Calculated properties

Formula; Symmetry; Case; Theory; Result
indium silver cobalt antimonide In3Ag2Co2Sb3; P3m1; -2.4% axial strain in the [1-100] direction; r2SCAN+SOC; "density of states within about 0.2 eV of the Fermi energy 0.499 states/eV per atom; strain energy E_s 2.195 meV atom⁻¹; uniaxial stress (+ tensile, − compressive) -1.456 GPa"
LiYTi2O6; R3; +0.5% uniaxial strain along [11-20]; HSE06+BSE; "ground-state direct-exciton binding energy 0.684 eV; optical gap (lowest bright exciton) 4.299 eV; real part of the complex refractive index at 589 nm with excitonic effects 2.410"
BaCuSO; Pmmm; -0.75% axial strain in the [001] direction; r2SCAN+D3(BJ)-ATM; "density of states within about 0.2 eV of the Fermi energy 0.351 states/eV per atom; average v_F 4.806 10⁵ m/s"
intermetallic CsLiAg4Bi2; P3m1; -; PBEsol; formation energy -0.09 eV per atom